DFT results

Nd2Ni2GeSi [P-6m2] | DFT (r2SCAN) | volume 19.8 Å3/atom
ZnMg₂O₃ [I4/mmm] | DFT (PBEsol) | volume 9.5 Å3/atom
AlGaTe₃ [R32] | DFT (PBEsol) | volume 26.9 Å3/atom
AuNCO [Cmcm] | MACE-MPA-0+D3(BJ) (machine-learned potential) | volume 15.5 Å3/atom